[HSE06] H_i near the Al₂O₃/GaAs(001) interface with As termination, 4.4 Å into the amorphous Al2O3 from interface 1, the upper As-terminated (001) face of GaAs against Al2O3, bonded to 1 O at charge +1, bonded to 1 Al at charge -1 (remark: one site in one model; its depth differs with its charge; this method missed its lab check): energy of the +1/-1 transition level relative to the valence-band edge of GaAs = 0.17 eV, depth of the (+1/-1) level below the GaAs conduction band minimum = 1.08 eV, Fermi level above the amorphous Al₂O₃ VBM at which charge states +1 and -1 have equal formation energy = 4.08 eV, trap depth below the conduction band of amorphous Al₂O₃, +1/-1 transition = 1.35 eV